PbLaO2Cl (Cmcm) | r²SCAN | formation enthalpy -2.56 eV/atom
orthorhombic CuPtAsS2 (Cmc21, no. 36) | r²SCAN | D_calc 7.55 g/cm^3 | energy relative to competing phases -46 meV per atom | cohesive energy of the solid 4.15 eV/atom [experiment: CuPtAsS2 (daomanite, Ama2): density = 7.57 g/cm³]
SnSe2 (Pmc21) | HSE06+D3 | formation enthalpy -0.35 eV/atom [experiment: SnSe2 (P-3m1): formation enthalpy = -121.34 kJ/mol]
orthorhombic CsMoO2(AsO4) (Fddd, no. 70), temperature: 300 | Boltzmann equation in r²SCAN | Tr(κ_L)/3 (r2SCAN, T = 300 K) 0.93 W m⁻¹ K⁻¹ | κ_lat along the lowest-conductivity axis (T = 300 K, BTE, r²SCAN) 0.68 W m⁻¹ K⁻¹ | max-to-min anisotropy ratio of the phonon thermal conductivity at 300 K from r²SCAN BTE calculations 1.60 | average phonon linewidth-to-frequency ratio at 300 K from the Boltzmann transport equation with r2SCAN 5.4 % | wave-like tunneling fraction of the lattice thermal conductivity at 300 K from the Boltzmann transport equation with r2SCAN 45 %
tetragonal Li2MgSiS4 (I-42m, no. 121) | r²SCAN | cell volume per atom 20.0 Å³ per atom
cubic Ag3GaI4 (Pm-3m, no. 221) | r²SCAN+rVV10 | cell volume per atom 29.0 Å³ per atom
KNaCl2 (I41/amd) | r²SCAN+rVV10 | formation enthalpy -2.19 eV/atom
tetragonal SrTa2Cl12 (I41/a, no. 88), nonmagnetic calculation | r²SCAN+rVV10 | D_calc 3.12 g/cm^3 | cohesive energy of the solid 4.15 eV/atom
monoclinic Hf(CN2)2 (C2/m, no. 12) | r²SCAN+D4 | formation enthalpy -0.57 eV/atom
orthorhombic ThPaB4C2 (Pmm2, no. 25) | GGA-PBEsol | formation enthalpy -0.55 eV/atom
tetragonal CsI2F3 (I4/mmm, no. 139) | r²SCAN+rVV10 | cell volume per atom 28.5 Å³ per atom
hexagonal Zr3V2Sn3B (P63/mcm, no. 193) | a learned potential, quasi-harmonic to first order, on a structure that the potential relaxed and DFT didn't | orientationally averaged coefficient of linear thermal expansion α at 300 K from a machine-learned interatomic potential 8.4 ×10⁻⁶ K⁻¹ | mean linear thermal expansion coefficient from 300 to 1000 K predicted by a machine-learning potential 8.9 ×10⁻⁶ K⁻¹ | thermodynamic Grüneisen parameter at 300 K computed with a machine-learned interatomic potential 1.60 | thermal pressure coefficient αK_T at 300 K (MLIP) 3.33 MPa/K | linear thermal expansion coefficient along the a axis at 300 K from a machine-learning potential 8.2 ×10⁻⁶ K⁻¹ | coefficient of thermal expansion in the b direction at 300 K calculated with a machine learning interatomic potential 8.2 ×10⁻⁶ K⁻¹
PbBi2Po2 (P-3m1) | r²SCAN+rVV10 (remark: only rough, in a semimetal) | principal plasma energy ratio ħω_p,mid/ħω_p,max 1
tetragonal LaIrIn5 (P4/mmm, no. 123) | r²SCAN | cell volume per atom 24.2 Å³ per atom
rhombohedral Na3SnSb3Te7 (R3, no. 146) | r²SCAN+rVV10, averaged at 300 K | average effective mass of holes 0.33 m_e
CuPt-ordered In2SbAs | r²SCAN+rVV10 | formation enthalpy -0.25 eV/atom